Calculated properties

Formula, Case, Theory, Remark, DOS within ~0.4 eV of EF [states/eV per atom]
purple plague (AuAl2), "Mg on the Al site (MgAl), substitution level 1/32", SG4, doubtful, 0.340